## amorphous In-Zn-O with In:Zn = 5:1, In atom (bonded to 6 O at 2.14 to 2.26 Å), sample 7, generated by quenching, no defect introduced
LAK on r²SCAN geometries results
remark: such values missed their lab check, which had only other elements; a learned potential made the glass
C_Q(¹¹⁵In): 98 MHz

## amorphous In-Zn-O with In:Zn = 2:1, In atom (bonded to 6 O; 4.00 Å from the defect) at an O vacancy (charge +2; the missing O was bonded to 3 In and 1 Zn; nearest metals Zn at 2.0 Å, In at 2.4 Å, In at 2.5 Å, In at 2.6 Å and In at 3.3 Å)
r2SCAN results
remark: such values missed their lab check, which had only other elements; a learned potential made the glass; the sign means little, as η is near 1
C_Q(¹¹⁵In): -254 MHz
electric-field-gradient (EFG) asymmetry η: 0.90